$\mathrm{Va_{Hf}}$-$\mathrm{W_{Hf}}$ in monoclinic HfO$_{2}$ (spin-polarized, total moment 0 μB at charge state -2 and 1 μB at charge state -3) was studied in DD-r2SCAN (remark: such values missed their lab check), where its lattice relaxation energy in charge state -2, starting from the relaxed structure of charge state -3 equals 1.03 eV, its dimensionless Huang–Rhys coupling constant S for the defect relaxing in charge state -2 from its charge -3 geometry equals 21, its effective phonon frequency ħΩ for charge state -2 in the -2/-3 configuration coordinate diagram equals 42 meV, its lattice relaxation energy in charge state -3, starting from the relaxed structure of charge state -2 equals 0.99 eV, its dimensionless Huang–Rhys coupling constant S for the defect relaxing in charge state -3 from its charge -2 geometry equals 21 and its effective phonon frequency ħΩ for charge state -3 in the -2/-3 configuration coordinate diagram equals 42 meV.
Ca on Al's site next to Ge on Al's site in alpha-Al2O3 [R-3c] (charge 0) was studied in r²SCAN (remark: such values missed their lab check), where its initial-state E$_{B}$(defective) − E$_{B}$(pristine) for O 1s, averaged over 3 atoms 1.6 Å from the defect center equals 0.12 eV, its initial-state E$_{B}$(defective) − E$_{B}$(pristine) for O 1s, averaged over 3 atoms 2.8 Å from the defect center equals -0.84 eV, its initial-state E$_{B}$(defective) − E$_{B}$(pristine) for O 1s, averaged over 3 atoms 2.9 Å from the defect center equals 0.61 eV and its initial-state E$_{B}$(defective) − E$_{B}$(pristine) for O 1s, averaged over 2 atoms 4.6 Å from the defect center equals -0.34 eV.
Within r2SCAN+rVV10, a free-standing (100) film of 6 cation layers cut from polar orthorhombic (Pca21) ZrO2 (polar axis c, 1×2 cell, bare, doped with 1 Ce for Zr per 51 Å² cell, dopants in the second cation layer) (remark: not checked against measurements) is found to have a mean Ce ECoN of 6.7, an average Ce–ligand distance in the first coordination shell of 2.268 angstrom, a mean net atomic charge of Ce from Bader analysis of 2.40 e and a mean bond-vector change far from the dopant atoms of 0.02 angstrom.
An ordered monolayer of the sulfonic acid C6H6O3S (R-SO3H → RSO3* + H*, R = phenyl, H* on a surface anion) on clean rutile GeO$_{2}$(110) (packing density 3.74 molecules/nm², 2 per supercell) was studied in BEEF-vdW on rev-vdW-DF2 geometries (remark: this kind of calculation missed its lab check; sensitive to the slab's thickness; such changes were mostly too negative), where its Φ$_{coated}$ − Φ$_{uncoated}$ (step in E$_{vac}$ at zero band bending) equals -2.37 eV.
Within r2SCAN molecular dynamics, one impact of a neutral 50 eV Ar atom on Mo(110), with half a layer of O in threefold hollows (2×1) (incident at 75° from the normal, on a line that passes 1.74 Å from O 1.1 Å above the top and 1.92 Å from O 1.1 Å above the top, slab at 0 K, depths below the host's highest atom, negative above it) (remark: one trajectory, not a mean) is found to have a potential energy gain after 26 fs of 0.03 eV, a potential energy gain after 30.2 fs of 0.08 eV, a potential energy gain after 55.9 fs of 2.56 eV, a potential energy gain after 75.1 fs of 7.36 eV, a potential energy gain after 97 fs of 5.84 eV and a potential energy gain after 125.5 fs of 6.01 eV.
the HF$_{2}$⁻-induced splitting of the Si–N bond of the water-solvated silicon nitride cluster SiF$_{3}$-NHSiH$_{3}$ (extra explicit waters: 2, etchant: 1 M, mechanism: associative) was studied in DLPNO-CCSD(T)/CBS//B3LYP-D4 plus ωB97M-V/SMD solvation (remark: this method missed its lab check), where its G(reactant complex) − G(separated reactants) at 25 °C equals 23.3 kJ mol⁻¹, its relative Gibbs energy of TS1 (Si-F bond forming and H transfer, 25 °C, separated reactants taken as zero) equals 24.7 kJ mol⁻¹, its relative Gibbs energy of intermediate 1 (adduct, 25 °C, separated reactants = 0) equals -18.6 kJ mol⁻¹, its ΔG(IM2) relative to isolated reactants (adduct, T = 25 °C) equals 2.8 kJ mol⁻¹, its relative free energy ΔG of the adduct INT3 at 25 °C with the separated reactants as reference equals -49.1 kJ mol⁻¹ and its free energy of the Si–N bond-breaking transition state TS4 relative to the isolated reactants at 25 °C equals -23.4 kJ mol⁻¹.
Mg on Si's site next to P on C's site in 4H-SiC [P63mc] (4H polytype, charge +2, spin 3/2, on the quasi-cubic site of C and the quasi-cubic site of Si, about C3v symmetry, nucleus: C with 4 Si at 1.93 to 1.97 Å and 1 Mg at 2.36 Å, 3.15 Å from the atom with the most spin) was studied in HSE06, where its isotropic ¹³C hyperfine coupling constant equals 9.62 MHz, its ¹³C anisotropic hyperfine parameter b (A∥ = a + 2b) equals -0.62 MHz, its site spin magnetisation (Voronoi-cell integration) equals 0.058 electrons, its net s-electron spin within the atom's projector augmented-wave sphere equals 0.005 electrons and its N$_{p}$↑ − N$_{p}$↓ in the atom's PAW sphere equals 0.035 electrons.
Within harmonic transition-state theory on RPBE//rev-vdW-DF2, the Al(CH$_{3}$)$_{2}$–Cl bond-breaking step Al(CH$_{3}$)$_{2}$Cl* → Al(CH$_{3}$)$_{2}$* + Cl* on Al-terminated Al$_{3}$Ti(110) with 3.6 N(CH$_{3}$)$_{2}$ nm⁻² preadsorbed (1.4 nm² surface supercell) (remark: the layer rearranges into a higher form than its reference, and a lower one may exist; any barrier to entering the layer is left out; may be too fast, as any rise to the separated fragments isn't counted) is found to have a log10 γ (reaction probability per gas-phase collision with the surface, no blocking by the layer, 300 °C) of -17.2.
Within HSE06 ΔSCF on r2SCAN+rVV10 geometries, a C atom (bonded to O, and to Ga of the surface) of intact adsorbed CO on clean In$_{0.5}$Ga$_{0.5}$As(110) (coverage = 0.69/nm2) (remark: not checked against measurements; the alloy is an ordered stand-in; less sure, as electrons probably drifted into a level that the hole pulls down) is found to have an E$_{B}$(C 1s) − E$_{B}$(C 1s, C bonded to O in CO gas) of -3.75 eV.
Within PBE0-D3(BJ)//ωB97X-D3(BJ), the gas-phase ligand exchange SiBr4 + TiCl4 → SiBr3Cl + TiBrCl3 (remark: not checked against measurements) is found to have a ΔH‡ (298 K, singlet path, vs. separated reactants) of 108.3 kJ mol⁻¹.
Within HSE06, $\mathrm{O_{As}}$-$\mathrm{Ga_{As}}$ in GaAs (minimum-energy configuration at every charge state) (remark: the spin is unsure) is found to have a relaxation volume of the defect with charge +1, electron chemical potential at the VBM of -5.5 Å^3, an Ω$_{rel}$ for q = +1 with E$_{F}$ at the conduction-band minimum of 13.4 Å^3, a minimum dE_f/dε over defect orientations for biaxial tensile strain in the (001) plane, q = +1, E$_{F}$ at the VBM of 6 meV/%, a largest (most positive) strain derivative of the formation energy among defect orientations, (001) biaxial tension, charge state +1, Fermi level at the valence band maximum of 46 meV/%, a strain derivative of the defect formation energy for uniaxial stress along [110] (tensile strain positive), charge state +1, E$_{F}$ at the VBM, minimum over defect orientations of -60 meV/% and a max. dE_f/dε over orientations (uniaxial stress ∥ [110], tensile ε > 0, q = +1, E$_{F}$ = E$_{VBM}$) of 93 meV/%.
The reaction HCl(g) → Cl(surface) + 1/2 H2(g) on rearranged clean β-Si$_{3}$N$_{4}$(0001) + 12.0 Cl(ads) per nm² (surface unit cell of 1.50 nm²) was studied in HSE06//r2SCAN+rVV10 (remark: not checked against measurements; a rebuilt layer, which a real surface needn't reach; its edge-sharing tetrahedra may be unusually reactive), where its average reaction energy from zero to this coverage equals -0.41 eV.
$\mathrm{N_{i}}$-$\mathrm{Ga_{Al}}$ in AlN (charge +3, C1 symmetry, local vibrational mode: the only one, mainly a stretch of N-N) was studied in PBEsol at r2SCAN's lattice (remark: the structure may be metastable in r2SCAN), where its vibrational frequency in the harmonic approximation equals 2044 cm^-1.
A free-standing (0001) slab, 1.28 nm thick, of WC [P$\bar{6}$m2, No. 187] (ordered array of 6.8 oxygen adatoms per nm² on the upper face of 9 atomic layers ending in tungsten on both sides) was studied in r²SCAN (remark: not checked against measurements), where its E$_{ads}$ per O atom (vs. ½ O$_{2}$, negative = exothermic, ZPE excluded) equals -4.80 eV.
the dissociation of adsorbed N$_{2}$H$_{4}$ into adsorbed NH$_{2}$NH and H on CH$_{2}$CHCH$_{2}$-precovered Ru(0001) (2.9 CH$_{2}$CHCH$_{2}$ per nm²) (1.02 nm² surface supercell) was studied in harmonic transition-state theory on optB88-vdW//rev-vdW-DF2 (remark: the same calculation in rev-vdW-DF2 missed its lab check on clean surfaces' barriers), where its log10 k$_{fwd}$ (s⁻¹) at 200 °C equals 7.3, its log10 k$_{fwd}$ (s⁻¹) at 300 °C equals 8.4, its log10 k$_{fwd}$ (s⁻¹) at 400 °C equals 9.2 and its log10 of the reverse rate constant in s⁻¹ at 300 °C, per site at unit coverages equals 0.5.
Within rev-vdW-DF2//r2SCAN+rVV10, the reaction O-Mg(C5H5)* + O3 → O-Mg(C5H5O3)* (oxidant's insertion; following O-H* + MgCp2 → O-Mg(C5H5)* + CpH; the grafted Mg is bonded to one O and two OH of the surface) on hydroxylated MgO(111), 13.1 bridging OH/nm² (surface cell area 0.91 nm²) (remark: not checked against measurements) is found to have a reaction energy ΔE, separated reactants → product of -1.10 eV.